Calculated properties

Ge₂S₃ (space group R3̄m) / r²SCAN+rVV10 (remark: without LO-TO splitting) / maximum zone-center phonon frequency (no LO-TO splitting): 354 1/cm